First-principles data

Calculations on the dissociation of adsorbed CH<sub>3</sub>OH into adsorbed CH<sub>2</sub>OH and H on Rh(211) with 1.7 preadsorbed Cp ligands per nm² (1.78 nm² cell) with rev-vdW-DF2 (remark: this method missed its lab check on clean surfaces' barriers; the search may have missed a lower arrangement of the layer) yield a transition-state energy relative to the adsorbed reactant of 0.51 eV and a reverse barrier referenced to the products adsorbed separately of 0.91 eV.
Calculations on the reaction Ru(cyclo[CH2CHCHCHCHCH])* → Ru* + cyclo[CH2CHCHCHCHCH]* on Ru(0001) precovered with 3.9 CO per nm² (1.02 nm² cell) with rev-vdW-DF2 (remark: this method missed its lab check on clean surfaces' barriers; DFT didn't follow the whole path) yield a transition-state energy relative to the adsorbed reactant of 0.80 eV and a reverse barrier referenced to the products adsorbed separately of 1.26 eV.
Calculations on the surface reaction (CH<sub>3</sub>)<sub>3</sub>CNH<sub>2</sub>_ads → (CH<sub>3</sub>)<sub>3</sub>CNH_ads + H_ads on Mo(110) with 5.3 × 10¹⁴ cm⁻² of preadsorbed I (1.12 nm² cell) with rev-vdW-DF2 (remark: this method missed its lab check on clean surfaces' barriers; the layer rearranges into a higher form than its reference, and a lower one may exist) yield a transition-state energy relative to the adsorbed reactant of 0.97 eV and a ΔE<sub>a</sub>,app (covered − clean), with gas-phase reference states of 0.92 eV.
With rev-vdW-DF2, we obtain for the reaction Ir(chd)* → Ir* + chd* on Ir(100) (chd: 1,3-cyclohexadiene) (remark: this method missed its lab check; the barrier may be too low, as DFT didn't follow the whole path; the saddle is mainly another motion than the bond's breaking) a transition-state energy relative to the adsorbed reactant of 1.16 eV.
With r2SCAN+rVV10//rev-vdW-DF2, we obtain for the reaction CNH2* → CNH* + H* on Al/Ru-terminated RuAl(110) (remark: the same calculation in rev-vdW-DF2 missed its lab check; the slab's lower magnetic state isn't used) a transition-state energy relative to the adsorbed reactant of 1.34 eV.
Calculations on Al(C<sub>2</sub>H<sub>5</sub>)Cl<sub>2</sub>* dissociating to Al(C<sub>2</sub>H<sub>5</sub>)Cl* + Cl* on Al/Cu-terminated θ-CuAl<sub>2</sub>(101) with rev-vdW-DF2 (remark: this method missed its lab check) yield a transition-state energy relative to the adsorbed reactant of 0.07 eV and an apparent activation barrier, referenced to the gas-phase reactant of -1.43 eV.
Calculations on the SiBrI<sub>3</sub>(a) → SiI<sub>3</sub>(a) + Br(a) step on the C49-TiSi<sub>2</sub>(021) slab terminated by Si (bulk cell with a < c < b) with optB88-vdW//rev-vdW-DF2 (remark: the same calculation in rev-vdW-DF2 missed its lab check; a lower path, on which other bonds change too, may exist; further bonds break past the saddle) yield a transition-state energy relative to the adsorbed reactant of 0.49 eV and an apparent activation barrier, referenced to the gas-phase reactant of -0.26 eV.